Computed values

| compound | symmetry | method | specific heat capacity at constant volume c_V (T = 298 K) [J/(g K)] |
|---|---|---|---|
| RbSb(SO4)F2 | Pna21 | DFT-r2SCAN | 0.490 |